First-principles data

bare Al(111), recoil ejection of Al from the surface, kick 25° from the outward normal at a random open azimuth to the Al atom, which has 9 Al-Al bonds to the surface and is outermost, 0.83 nm² cell at 0 K, one trajectory after a recoil of 5.38 eV by r2SCAN molecular dynamics => sphere-integrated magnetic moment on the Al after 75.45 fs 0.00 μ_B, sphere-integrated magnetic moment on the Al after 92.78 fs 0.00 μ_B, sphere-integrated magnetic moment on the Al after 115.39 fs 0.09 μ_B, sphere-integrated magnetic moment on the Al after 140.2 fs 0.12 μ_B
bare AlN(10-10), recoil ejection of Al from the surface, kick along the outward normal to the Al atom, which has 3 Al-N bonds to the surface and lies 0.21 Å below the highest atom, 0.93 nm² cell at 0 K, one trajectory after a recoil of 13.92 eV by r2SCAN molecular dynamics => sphere-integrated magnetic moment on the Al after 54.19 fs 0.01 μ_B, sphere-integrated magnetic moment on the Al after 67.59 fs 0.02 μ_B, sphere-integrated magnetic moment on the Al after 83.06 fs 0.06 μ_B